Simulation summary

When gas-phase InF⁺ production via e⁻ + InF(OH) → InF⁺ + OH + 2e⁻ is calculated with ωB97M-V//ωB97X-D3(BJ) (remark: not checked against measurements), the thermodynamic threshold (T = 0 K) is 11.49 eV. We ran PBE0-D3(BJ)//ωB97X-D3(BJ) on the gas-phase dissociative electron attachment e⁻ + HfF4(NMe3) → HfF3(NMe3)⁻ + F (remark: not checked against measurements) and found that its thermodynamic threshold (T = 0 K) is 6.49 eV. When the gas-phase dissociative electron attachment e⁻ + PGMEA → CH3OCH2C(CH3)OC(O)CH3 + H⁻ (parent molecule: 1-methoxy-2-propyl acetate) is calculated with PBE0-D3(BJ)//ωB97X-D3(BJ) (remark: not checked against measurements), the thermodynamic threshold (T = 0 K) is 3.38 eV. When the gas-phase dissociative ionization e⁻ + Mo(Me-amd) → Mo + Me-amd⁺ (rearranged) + 2 e⁻ (Me-amd: N,N'-dimethylacetamidinato) is calculated with r2SCAN-D4//ωB97X-D3(BJ) (remark: not checked against measurements), the thermodynamic threshold (T = 0 K) is 10.74 eV. When the gas-phase dissociative ionization e⁻ + CHCl=CHCl → CHClCCl + H⁺ + 2 e⁻ (parent molecule: (Z)-1,2-dichloroethylene) is calculated with ωB97M-V//ωB97X-D3(BJ), the thermodynamic threshold (T = 0 K) is 18.13 eV. We ran r2SCAN-D4//ωB97X-D3(BJ) on the electron-impact fragmentation of CoCl(OH) gas into the cation Co(OH)⁺ and the atomic anion Cl⁻ (remark: not checked against measurements) and found that its thermodynamic threshold (T = 0 K) is 9.03 eV. When dissociative electron attachment to gas-phase SnI3 yielding SnI2⁻ + I is calculated with PBE0-D3(BJ)//ωB97X-D3(BJ) (remark: not checked against measurements), the thermodynamic threshold (T = 0 K) is -0.76 eV. We ran r2SCAN-D4//ωB97X-D3(BJ) on the gas-phase dissociative ionization e⁻ + FeBr(CO)2 → Fe(CO)2⁺ + Br + 2 e⁻ (remark: not checked against measurements; a ground state's spin is unsure) and found that its thermodynamic threshold (T = 0 K) is 10.48 eV. We ran B2GP-PLYP-D3(BJ)//ωB97X-D3(BJ) on the MoH2Cl3 + Cl⁺ + 2e⁻ channel in the electron ionization of gas-phase MoH2Cl4 (remark: not checked against measurements; the neutral has a lower form) and found that its thermodynamic threshold (T = 0 K) is 14.96 eV. When the TeF + O⁺ + 2e⁻ channel in the electron ionization of gas-phase TeOF is calculated with PBE0-D3(BJ)//ωB97X-D3(BJ) (remark: not checked against measurements), the thermodynamic threshold (T = 0 K) is 17.68 eV. When the gas-phase dissociative electron attachment e⁻ + Zr(CF3)(OMe)3 → Zr(CF3)(OMe)2 + OCH3⁻ is calculated with ωB97M-V//ωB97X-D3(BJ) (remark: not checked against measurements), the thermodynamic threshold (T = 0 K) is 3.41 eV. When the electron-impact fragmentation of SiHClBr2 gas into the cation SiHClBr⁺ and the atomic anion Br⁻ is calculated with r2SCAN-D4//ωB97X-D3(BJ) (remark: not checked against measurements), the thermodynamic threshold (T = 0 K) is 8.34 eV. When the gas-phase dissociative ionization e⁻ + Ru(Me-amd)(CO) → Ru(Me-amd) + CO⁺ + 2 e⁻ (Me-amd: N,N'-dimethylacetamidinato) is calculated with B2GP-PLYP-D3(BJ)//ωB97X-D3(BJ) (remark: not checked against measurements; a ground state's spin is unsure), the thermodynamic threshold (T = 0 K) is 16.86 eV. When the gas-phase ion-pair formation e⁻ + NiF(dmamp) → NiF⁻ + dmamp⁺ (rearranged) + e⁻ (dmamp: 1-dimethylamino-2-methyl-2-propoxo) is calculated with PBE0-D3(BJ)//ωB97X-D3(BJ) (remark: not checked against measurements; a ground state's spin is unsure), the thermodynamic threshold (T = 0 K) is 7.87 eV. We ran PBE0-D3(BJ)//ωB97X-D3(BJ) on the gas-phase dissociative electron attachment e⁻ + ReOF3 → ReOF2⁻ + F (remark: not checked against measurements; a ground state's spin is unsure) and found that its thermodynamic threshold (T = 0 K) is 2.49 eV. We ran r2SCAN-D4//ωB97X-D3(BJ) on the gas-phase ion-pair formation e⁻ + SiMe2(NHMe) → SiMe(NHMe)⁺ + CH3⁻ + e⁻ (remark: not checked against measurements) and found that its thermodynamic threshold (T = 0 K) is 9.71 eV. When the gas-phase dissociative ionization e⁻ + ZnEt(OMe) → Zn(OMe) + C2H5⁺ + 2 e⁻ is calculated with B2GP-PLYP-D3(BJ)//ωB97X-D3(BJ) (remark: not checked against measurements), the thermodynamic threshold (T = 0 K) is 10.98 eV. When the gas-phase dissociative electron attachment e⁻ + Rh(NH2)(OAc)2 → Rh(OAc)2 + NH2⁻ is calculated with r2SCAN-D4//ωB97X-D3(BJ) (remark: not checked against measurements), the thermodynamic threshold (T = 0 K) is 1.54 eV. We ran r2SCAN-D4//ωB97X-D3(BJ) on gas-phase negative ion formation via e⁻ + NH2F → NHF + H⁻ (remark: not checked against measurements) and found that its thermodynamic threshold (T = 0 K) is 2.92 eV. We ran ωB97M-V//ωB97X-D3(BJ) on the gas-phase electron-impact dissociative ionization Ga(SiH3) + e⁻ → Ga⁺ + SiH3 + 2e⁻ (remark: not checked against measurements) and found that its thermodynamic threshold (T = 0 K) is 8.18 eV. When the gas-phase dissociative electron attachment e⁻ + MoI5 → MoI4 + I⁻ is calculated with CCSD(T)//ωB97X-D3(BJ) (remark: not checked against measurements; some of this molecule's thresholds have a large triples correction), the thermodynamic threshold (T = 0 K) is -2.30 eV. When the gas-phase dissociative ionization e⁻ + CoCl2(C2H4) → CoCl(C2H4)⁺ + Cl + 2 e⁻ is calculated with PBE0-D3(BJ)//ωB97X-D3(BJ) (remark: not checked against measurements), the thermodynamic threshold (T = 0 K) is 11.14 eV. When the gas-phase dissociative electron attachment e⁻ + PO(OMe) → PO⁻ + OCH3 is calculated with ωB97M-V//ωB97X-D3(BJ) (remark: not checked against measurements), the thermodynamic threshold (T = 0 K) is 3.27 eV. We ran PBE0-D3(BJ)//ωB97X-D3(BJ) on dissociative electron capture by gaseous Cr(PF3)2 to form the Cr(PF3)⁻ anion and neutral PF3 (remark: not checked against measurements) and found that its thermodynamic threshold (T = 0 K) is -0.31 eV.